Q: What does r2SCAN+rVV10 give for AgBi3 in P-1?
A: The average volume per atom is 30.8 Å³/atom.

Task: estimate the r²SCAN result for AlNb3O6 in R3m.
Answer: formation enthalpy -2.69 eV per atom